Simulation summary

| formula | symmetry | theory | result | experiment |
|---|---|---|---|---|
| cuprite-type Ag2O | Pn-3m | LDA | density 7.720 g/cm³; mean distance to the nearest neighbour 2.008 Å; lattice constant a 4.637 Å; mean distance from the Ag site to its 2 nearest neighbours 2.008 Å | density 7143 kg/m³ (290 K), a = 4.73 Å (cuprite type) |
| TiGeO4 | Pnc2 | PBEsol | density 5.236 g/cm³; mean distance to the nearest neighbour 1.874 Å; lattice constant a 4.856 Å; lattice constant b 4.483 Å; lattice constant c 5.375 Å; mean distance from the Ti site to its 6 nearest neighbours 1.969 Å | - |
| LuTaO4 | Immm | r2SCAN | density 9.031 g/cm³; mean distance to the nearest neighbour 2.001 Å; lattice constant a 6.867 Å; lattice constant b 6.919 Å; lattice constant c 13.00 Å | LuTaO4 (phase not stated): density 9.75 g/cm³ |
| 1T-HfSe2 | P-3m1 | PBE+D3(BJ) | density 7.668 g/cm³; mean distance to the nearest neighbour 2.669 Å; lattice constant a 3.718 Å; lattice constant c 6.087 Å; mean distance from the Hf site to its 6 nearest neighbours 2.669 Å | density 7.46 g/cm³, a = 3.75 Å (hexagonal) |
| NaScZr2O6 | I-42m | PBE | density 4.481 g/cm³; mean distance to the nearest neighbour 2.164 Å; lattice constant a 5.566 Å; lattice constant c 8.288 Å; mean distance from the Zr site to its 6 nearest neighbours 2.095 Å | - |
| C | Fd-3m | PBEsol | density 3.551 g/cm³; mean distance to the nearest neighbour 1.539 Å; lattice constant a 3.555 Å; mean distance from the C site to its 4 nearest neighbours 1.539 Å | density 3.5 g/cm³ (diamond, 300 K), a = 3.567 Å (diamond, 300 K) |
| MgN2 | I4/mmm | PBEsol | density 2.975 g/cm³; mean distance to the nearest neighbour 1.550 Å; lattice constant a 3.278 Å; lattice constant c 5.437 Å; mean distance from the Mg site to its 10 nearest neighbours 2.339 Å | - |
| SnSi2 | C2/m | r2SCAN | density 4.000 g/cm³; mean distance to the nearest neighbour 2.446 Å; lattice constant a 17.80 Å; lattice constant b 4.026 Å; lattice constant c 8.317 Å; β of the conventional cell 103.1 ° | - |
| Sc2BN3 | P-3m1 | PBEsol | density 4.301 g/cm³; mean distance to the nearest neighbour 2.065 Å; lattice constant a 2.991 Å; lattice constant c 7.112 Å; mean distance from the B site to its 6 nearest neighbours 1.965 Å | - |
| ordered SnS0.25Se0.75 | Pmmm | PBEsol | density 6.010 g/cm³; mean distance to the nearest neighbour 2.930 Å; lattice constant a 4.170 Å; lattice constant b 5.906 Å; lattice constant c 8.344 Å; mean distance from the Sn site to its 6 nearest neighbours 2.951 Å | - |
| W2Ta2Se7Te | P3m1 | rev-vdW-DF2 | density 8.915 g/cm³; mean distance to the nearest neighbour 2.593 Å; lattice constant a 3.404 Å; lattice constant c 26.17 Å; mean distance from the Ta site to its 6 nearest neighbours 2.597 Å | - |
| LaFe2Si2 | I4/mmm | PBE | density 6.246 g/cm³; mean distance to the nearest neighbour 2.466 Å; lattice constant a 4.055 Å; lattice constant c 9.921 Å; mean distance from the Fe site to its 4 nearest neighbours 2.282 Å | a = 4.042, c = 10.14 Å (X-ray diffraction) |
| cubic Laves phase YPt2 | - | PBEsol | density 14.56 g/cm³; mean distance to the nearest neighbour 2.838 Å; lattice constant a 7.590 Å; mean distance from the Y site to its 16 nearest neighbours 3.182 Å | a = 7.59 Å (C15) |
| BaAl2TiO6 | Imm2 | PBE | density 5.013 g/cm³; mean distance to the nearest neighbour 1.955 Å; lattice constant a 5.589 Å; lattice constant b 7.543 Å; lattice constant c 5.267 Å; mean distance from the Ti site to its 5 nearest neighbours 2.004 Å | - |
| TaTiSi4 | Amm2 | PBEsol | density 6.623 g/cm³; mean distance to the nearest neighbour 2.503 Å; lattice constant a 3.576 Å; lattice constant b 3.529 Å; lattice constant c 13.56 Å; mean distance from the Ta site to its 10 nearest neighbours 2.697 Å | - |
| WAsI | P-6m2 | rev-vdW-DF2 | density 9.956 g/cm³; mean distance to the nearest neighbour 2.690 Å; lattice constant a 3.389 Å; lattice constant c 12.93 Å; mean distance from the W site to its 6 nearest neighbours 2.690 Å | - |